{"formula": "ordered Ga0.2Al0.8N", "sg": "Imm2", "xc": "PET-OMAD-S (machine-learned potential)", "shear modulus (Hill average) [GPa]": 111.5, "Young's modulus (Hill average) [GPa]": 280.2, "Poisson's ratio (Hill average)": 0.256, "Vickers hardness (empirical estimate) [GPa]": 16.84, "longitudinal speed of sound in a polycrystal [km/s]": 9.397, "transverse speed of sound in a polycrystal [km/s]": 5.379}
{"formula": "MoIr8", "sg": "I4/mmm", "xc": "SevenNet-0 (machine-learned potential)", "shear modulus (Hill average) [GPa]": 76.46, "Young's modulus (Hill average) [GPa]": 212.4, "elastic constant C11 [GPa]": 447.3, "elastic constant C12 [GPa]": 232.2, "elastic constant C13 [GPa]": 286.2, "elastic constant C33 [GPa]": 376.8}
{"formula": "Ru12Al2In", "sg": "I4/m", "xc": "PET-OMat-S (machine-learned potential)", "shear modulus (Hill average) [GPa]": 84.74, "Young's modulus (Hill average) [GPa]": 226.1, "elastic constant C11 [GPa]": 328.4, "elastic constant C12 [GPa]": 171.1, "elastic constant C13 [GPa]": 181.1, "elastic constant C33 [GPa]": 319.6}
{"formula": "MgAu2CoC", "sg": "P4/mmm", "case": "on the lattice of MgRh2CoC", "xc": "SevenNet-l3i5 (machine-learned potential)", "shear modulus (Hill average) [GPa]": 69.71, "Young's modulus (Hill average) [GPa]": 196.6, "elastic constant C11 [GPa]": 547.8, "elastic constant C12 [GPa]": 279.0, "elastic constant C13 [GPa]": 248.3, "elastic constant C33 [GPa]": 624.5}
{"formula": "CuYS2", "sg": "P-4m2", "xc": "PET-OMat-S (machine-learned potential)", "remark": "doubtful: the cell is unstable against strain in DFT", "shear modulus (Hill average) [GPa]": 4.52, "Young's modulus (Hill average) [GPa]": 13.21, "elastic constant C11 [GPa]": 97.19, "elastic constant C12 [GPa]": 49.51, "elastic constant C13 [GPa]": 52.96, "elastic constant C33 [GPa]": 55.42}
{"formula": "fcc Ti", "xc": "EAM (force field)", "shear modulus (Hill average) [GPa]": 34.02, "Young's modulus (Hill average) [GPa]": 91.54, "elastic constant C11 [GPa]": 119.9, "elastic constant C12 [GPa]": 87.82, "elastic constant C44 [GPa]": 55.99, "Poisson's ratio (Hill average)": 0.345, "expt.": "Ti (P63/mmc): Poisson's ratio = 0.34 (>99% pure); Ti (hcp, P63/mmc): Young's modulus = 116 GPa; Ti (phase not stated): shear modulus = 44 GPa (listed as C44 of isotropic polycrystal)"}
{"formula": "CoCu5", "sg": "P2/m", "xc": "SevenNet-l3i5 (machine-learned potential)", "shear modulus (Hill average) [GPa]": 54.20, "Young's modulus (Hill average) [GPa]": 147.8, "Poisson's ratio (Hill average)": 0.364, "longitudinal speed of sound in a polycrystal [km/s]": 5.313, "transverse speed of sound in a polycrystal [km/s]": 2.458, "elastic Debye temperature [K]": 363.9}
{"formula": "Ni3Ag2PtCu9", "sg": "Cm", "xc": "EAM (force field)", "shear modulus (Hill average) [GPa]": 33.20, "Young's modulus (Hill average) [GPa]": 91.31, "Poisson's ratio (Hill average)": 0.375, "longitudinal speed of sound in a polycrystal [km/s]": 4.055, "transverse speed of sound in a polycrystal [km/s]": 1.813, "elastic Debye temperature [K]": 261.0}
{"formula": "TiV3Cr8", "sg": "P-4m2", "xc": "PET-OMat-S (machine-learned potential)", "shear modulus (Hill average) [GPa]": 66.90, "Young's modulus (Hill average) [GPa]": 180.9, "elastic constant C11 [GPa]": 299.2, "elastic constant C12 [GPa]": 145.5, "elastic constant C13 [GPa]": 166.8, "elastic constant C33 [GPa]": 276.6}
{"formula": "IrSeF", "sg": "P3m1", "xc": "PET-MAD-S 1.6+D3(BJ) (machine-learned potential)", "shear modulus (Hill average) [GPa]": 28.43, "Young's modulus (Hill average) [GPa]": 72.78, "elastic constant C11 [GPa]": 161.7, "elastic constant C12 [GPa]": 66.29, "elastic constant C13 [GPa]": 31.05, "elastic constant C33 [GPa]": 42.57}
{"formula": "UAsTe", "sg": "P4/nmm", "xc": "PET-OMat-S (machine-learned potential)", "shear modulus (Hill average) [GPa]": 33.82, "Young's modulus (Hill average) [GPa]": 86.97, "elastic constant C11 [GPa]": 103.5, "elastic constant C12 [GPa]": 56.96, "elastic constant C13 [GPa]": 51.99, "elastic constant C33 [GPa]": 84.57}
{"formula": "Pt3Pd4", "sg": "R3", "xc": "EAM (force field)", "shear modulus (Hill average) [GPa]": 64.30, "Young's modulus (Hill average) [GPa]": 178.5, "elastic constant C11 [GPa]": 365.2, "elastic constant C12 [GPa]": 223.5, "elastic constant C13 [GPa]": 207.8, "elastic constant C33 [GPa]": 374.0}
{"formula": "Li4Cl2IBr", "sg": "I-4", "xc": "PET-OMAD-S+D3(BJ) (machine-learned potential)", "shear modulus (Hill average) [GPa]": 6.20, "Young's modulus (Hill average) [GPa]": 17.15, "elastic constant C11 [GPa]": 28.28, "elastic constant C12 [GPa]": 22.40, "elastic constant C13 [GPa]": 21.85, "elastic constant C33 [GPa]": 29.26}
{"formula": "ordered Ba0.5Sr0.5Te", "sg": "P4/mmm", "xc": "vdW-DF-C09", "shear modulus (Hill average) [GPa]": 23.24, "Young's modulus (Hill average) [GPa]": 58.33, "elastic constant C11 [GPa]": 65.62, "elastic constant C12 [GPa]": 40.98, "elastic constant C13 [GPa]": 11.52}
{"formula": "Ta3Ni", "sg": "Pm-3n", "xc": "PET-OMat-S (machine-learned potential)", "shear modulus (Hill average) [GPa]": 78.72, "Young's modulus (Hill average) [GPa]": 207.7, "elastic constant C11 [GPa]": 348.6, "elastic constant C12 [GPa]": 113.4, "elastic constant C44 [GPa]": 59.85, "Poisson's ratio (Hill average)": 0.320}
{"formula": "Ca2ZrSnO6", "sg": "Pm", "xc": "SevenNet-l3i5 (machine-learned potential)", "shear modulus (Hill average) [GPa]": 43.42, "Young's modulus (Hill average) [GPa]": 115.8, "Poisson's ratio (Hill average)": 0.333, "longitudinal speed of sound in a polycrystal [km/s]": 6.219, "transverse speed of sound in a polycrystal [km/s]": 3.109, "elastic Debye temperature [K]": 428.1}